Computed values

1. (101) surface of α-cristobalite SiO$_2$ with 4.9 Q³ silanols per nm², reaction O-W(NtBu)2(NMe2)* + H → O-W(NtBu)2(NMeCH2)* + H2 (hydrogen abstraction by a radical; following O-H* + W(NtBu)2(NMe2)2 → O-W(NtBu)2(NMe2)* + HNMe2; the grafted W is bonded to one O of the surface), lateral cell size 1.63 nm²: r2SCAN+rVV10 (remark: not checked against measurements) E$_a$ (from the adsorbed state) 0.03 eV, E(TS) − E(separated reactants) -0.03 eV, reverse activation energy relative to the adsorbed products 0.67 eV, maximum rise in energy from any state to a later one on the full reaction and desorption profile 0.05 eV